Computed values

## ordered Zr$_{0.75}$Ti$_{0.25}$C (space group Pm-3m), neutral antisite titanium on the zirconium sublattice (TiZr), 32-atom supercell, referenced to the pure elements
r2SCAN meta-GGA results
E$_f$: 0.3 eV

## HfSSe (space group C2/m)
r2SCAN+D3(BJ) results
calculated bandgap energy: 1.1 eV

## (10-10) MgCd$_2$Se$_3$ surface (space group P6$_3$mc), 3.8 Å thick film
HSE06@PBE results
electron affinity (EA): 3.5 eV

## Pt3Hg (space group Pm-3m), (111) surface, 9.2 Å film
r2SCAN meta-GGA results
WF: 5.2 eV

## TaTiZnSi (space group Fmmm)
r2SCAN meta-GGA results
remark: doubtful: it includes the strain energy of another functional's geometry
energy of mixing ΔE$_{mix}$ (reference states: Ti$_2$ZnSi and Ta$_2$ZnSi, both in space group Pmmm): -26.57 meV/atom

## ordered Cs$_{0.25}$Rb$_{0.75}$ (space group Fm-3m)
GGA-PBEsol results
DOS near E$_F$ (about ±0.2 eV): 0.957 states/eV per atom
average Fermi velocity: 5.390 10⁵ m/s

## Ti3MoAl8 (space group Imm2), Ga substituting for Al (site 5 of 8), 12.5% Ga
DFT-LDA results
DOS near E$_F$ (about ±0.4 eV): 0.549 states/eV per atom

## Si$_3$GeC$_2$O$_4$ (space group C2)
optB88-vdW results
remark: doubtful
average electron effective mass: 0.67 m_0

## KZnBi (space group P4/nmm), neutral zinc vacancy (VZn), 24-atom host supercell
HSE06 hybrid DFT results
calculated energy gap between occupied and unoccupied states: 0.000 eV

## Ba$_2$TiSnO$_6$ (space group Fm-3m)
DFT-LDA results
average high-frequency dielectric constant: 5.274

## Cs2MnH3F3 (space group Fmm2)
HSE06 hybrid DFT results
calculated bandgap energy: 3.1 eV

## MgCd2S3 (space group Imm2), (010) surface, 18.4 Å film
HSE06@PBE results
electron affinity (EA): 4.1 eV